Ag2Pd7Sr3 (C2/m), substitutional Au on the Ag site (Au_Ag), 1 in 6
functional: DFT-LDA
density of states within about 0.4 eV of the Fermi level: 0.433 states/eV per atom

Ga2InScN4 (C2/m)
functional: r2SCAN meta-GGA
lattice constant a: 10.31 Å
lattice constant b: 3.134 Å
lattice constant c: 5.372 Å